First-principles data

GGA-PBEsol run on cubic molybdenum (Mo) (Fm-3m) (remark: doubtful: the cell is unstable against strain in DFT) finished: single-crystal elastic constant C11 = 129.6 GPa, single-crystal elastic constant C12 = 324.5 GPa, single-crystal elastic constant C44 = 1.76 GPa